First-principles data

* diamond-cubic Ge [Fd-3m], vacancy of Ge next to interstitial O, net spin 1 μB at charge -1 and 0 μB at charge -2: HISS (remark: from an extrapolated curve; such barriers missed their lab check, and real ones can be far lower) classical thermal barrier for hole capture from the 1D configuration-coordinate model, starting charge state -2 0.75 eV